DFT results

Within PET-OMat-S (machine-learned potential), MoSi2-type Ti2Pd is found to have a min. optical phonon freq. at Γ (imag. as negative) of 149.0 cm^-1.